Crystal & Case & Functional & Remark & Result \\
\hline
acetic acid/Co(0001) adsorption system with a clean substrate surface & not dissociated, surface concentration 1.19E14 cm-2 & rev-vdW-DF2 & - & closest bonding distance of adsorbate O to surface Co 2.03 Å \\
β-Si3N4 & Cr atom occupying a Si lattice site, charge +1, spin 1/2, about Cs symmetry, nucleus: Si with 4 N at 1.72 to 1.76 Å, 2.96 Å from the atom with the most spin, mean of 2 alike & r²SCAN on HSE06 geometries & the isotropic part lacks core polarization & ²⁹Si Fermi contact term -23.0 MHz; ²⁹Si dipolar hyperfine coupling T (A∥ = a_iso + 2T) -1.97 MHz \\
a-InGaZnO4 obtained at a quenching rate of 3 K ps⁻¹ & O atom (bonded to 1 In and 3 Zn at 1.92 to 2.12 Å), quenched sample no. 4, free of defects & r²SCAN with semicore states & such values missed their lab check; a learned potential made the glass & ¹⁷O C_Q 3.20 MHz \\
the reaction IrCl3* + Si* → IrCl2* + SiCl* on Si-terminated IrSi(011) (axes b < a < c) & - & r²SCAN+rVV10//rev-vdW-DF2 & this method puts whole depositions too far uphill; a bond is so stretched that an adsorbate may be little more than its pieces & Δ_rE for separately adsorbed species -0.81 eV \\